DFT results

Within HSE, a vacancy–H defect pair (Vac_Hf–H_i) in monoclinic HfO2 in No. 14 (total magnetic moment 0 μB for q = -1 and 1 μB for q = -2, metastable configuration at q = -2) (remark: one charge is never the lowest (negative U); the carrier changes its orbital on the way; one vibration describes it poorly; the host also self-traps holes; from an extrapolated curve; such barriers missed their lab check, and real ones can be far lower) is found to have a Marcus barrier for hole capture in charge state -2 of 0.15 eV.